First-principles data

DFT-HSE06 gives tetragonal GdBiV2O8 in I-4m2 (remark: the magnetic order is undecided) a total magnetic moment per atom of 0.6 μB/atom.
DFT-r2SCAN predicts that orthorhombic ErFe2Al in Pmma (remark: 4f moments left out; the magnetic order is undecided) has a total magnetic moment per atom of 1.1 μB/atom.
DFT-r2SCAN predicts that antiperovskite Co3CuN has a total magnetic moment per atom of 1.0 μB/atom.
DFT-r2SCAN gives monoclinic Cs4Rb2O in P21/m a total magnetic moment per atom of 0.0 μB/atom.
r2SCAN+rVV10 predicts that tetragonal SrCo2Ge2 in I4/mmm (remark: the magnetic order is undecided) has a total magnetic moment per atom of 0.0 μB/atom.
r2SCAN+rVV10 gives wurtzite indium arsenide a total magnetic moment per atom of 0.0 μB/atom.
r2SCAN+rVV10 gives TaIr5 in P4/mmm a total magnetic moment per atom of 0.0 μB/atom.
DFT-r2SCAN predicts that LaOsGe3 in I4mm has a total magnetic moment per atom of 0.0 μB/atom.